Simulation summary

When isolated Pt atom on free-standing monolayer 1H-MoS2 stretched biaxially by 2%, with two closest-spaced S vacancies on opposite faces (at the energy maximum along the penetration reaction coordinate) is calculated with r²SCAN+rVV10 (remark: the top is a crossing of two electronic states), the distance of the atom from the monolayer mid-plane is 0.41 Å, the Bader partial charge of platinum is -0.80 e, the minimum Pt–Mo distance is 2.34 Å and the energy required to deform the sheet is 2.91 eV. When one Ta atom on free-standing pristine monolayer h-BN, at 2% biaxial tension (at the transition state for passing through) is calculated with r²SCAN+rVV10, the distance of the atom from the monolayer mid-plane is 0.81 Å, the Bader partial charge of tantalum is 1.54 e, the atomic moment of tantalum by Hirshfeld analysis is 0.90 μB, the total magnetization is 1 μB, the minimum Ta–N distance is 1.96 Å and the minimum Ta–B distance is 2.04 Å. We ran r²SCAN+rVV10 on one Ga atom on free-standing monolayer 1H-MoS2 with three empty S columns about one ring (where it lands) (remark: this method missed its lab check) and found that its distance of the atom from the monolayer mid-plane is 2.14 Å. We ran r²SCAN+rVV10 on single Cs atom on unsupported 1H-phase MoSe2 monolayer with a pore left by removing one Mo and its full shell of six Se (at the energy maximum along the penetration reaction coordinate) and found that its distance of the atom from the monolayer mid-plane is 0.75 Å, its Bader partial charge of cesium is 0.66 e, its atomic moment of cesium by Hirshfeld analysis is 0.04 μB, its total magnetization is 1 μB, its minimum Cs–Mo distance is 3.41 Å and its minimum Cs–Se distance is 3.52 Å. When one Sb atom on free-standing monolayer 1H-MoTe2 with one Mo vacancy (at its deepest site) is calculated with r²SCAN+rVV10, the distance of the atom from the monolayer mid-plane is 0.00 Å, the Bader partial charge of antimony is 0.67 e, the atomic moment of antimony by Hirshfeld analysis is 0.00 μB, the total magnetization is 1 μB and the minimum Sb–Te distance is 2.89 Å.